Formula & Case & Method & Remark & Zr 5s character of the orbital vacated on vertical ionization [%] & Zr 4d character of the orbital vacated on vertical ionization [%] & √⟨r²⟩ of the orbital emptied upon vertical ionization [Å] \\
\hline
gaseous Zr(NH2)2 & name: diamidozirconium & ωB97M-V//ωB97X-D3(BJ) & a ground state's spin is unsure; spin-contaminated; not a one-electron transition, so may not be a spectrum's first strong band & 50 & 46 & 1.8 \\